| compound | symmetry | theory | remark | result |
|---|---|---|---|---|
| hexagonal SrAl2Si2 (strontium aluminum silicide) | No. 194 | r²SCAN | - | elastic modulus c11 131 GPa; elastic modulus c12 38.4 GPa; elastic modulus c13 30.3 GPa; elastic modulus c33 110 GPa; elastic modulus c44 30.5 GPa |
| Mg2WMoO6 | P21/c | r2SCAN+U | - | elastic modulus c46 5.4 GPa |
| rhombohedral Cr2(SO4)3 (chromic sulphate) | No. 148 | r2SCAN+U | - | elastic modulus c11 117 GPa; elastic modulus c12 21.3 GPa; elastic modulus c13 47.6 GPa; elastic modulus c33 108 GPa; elastic modulus c44 57.4 GPa; elastic modulus c14 -9.3 GPa |
| trigonal intermetallic CaLaPd2Zn2 | No. 164 | r²SCAN | elastically unstable | elastic modulus c11 98.8 GPa; elastic modulus c12 98.2 GPa; elastic modulus c13 45.3 GPa; elastic modulus c33 54.4 GPa; elastic modulus c44 17.4 GPa; elastic modulus c14 -4.0 GPa |
| hexagonal intermetallic Hf4In3 | No. 191 | r²SCAN | - | elastic modulus c11 232 GPa; elastic modulus c12 61.5 GPa; elastic modulus c13 53.9 GPa; elastic modulus c33 213 GPa; elastic modulus c44 73.0 GPa |
| monoclinic CaFeSbO5 | No. 15 | r2SCAN+U | elastically unstable | elastic modulus c46 56.7 GPa |
| triclinic FeSi4P4 | No. 1 | r²SCAN | - | elastic modulus c45 12.0 GPa; elastic modulus c46 -9.5 GPa; elastic modulus c56 -0.3 GPa |
| Ba3Te2S | P-3m1 | r2SCAN+rVV10 | - | elastic modulus c11 61.5 GPa; elastic modulus c12 20.1 GPa; elastic modulus c13 27.1 GPa; elastic modulus c33 54.0 GPa; elastic modulus c44 29.9 GPa; elastic modulus c14 10.6 GPa |
| monoclinic LaSnF7 (lanthanum tin fluoride) | No. 14 | r²SCAN | - | elastic modulus c46 -19.9 GPa |
| HgCd2Se3 | Cc | r2SCAN+rVV10 | - | elastic modulus c46 -6.4 GPa |
| monoclinic Cu2NiAsO6 | No. 15 | r2SCAN+U | - | elastic modulus c44 83.0 GPa; elastic modulus c55 71.7 GPa; elastic modulus c66 33.0 GPa; elastic modulus c15 -27.4 GPa; elastic modulus c25 11.4 GPa; elastic modulus c35 6.2 GPa |
| Ti8C4N3 | C2/m | r²SCAN | - | elastic modulus c44 180 GPa; elastic modulus c55 186 GPa; elastic modulus c66 187 GPa; elastic modulus c15 -0.5 GPa; elastic modulus c25 0.6 GPa; elastic modulus c35 -0.7 GPa |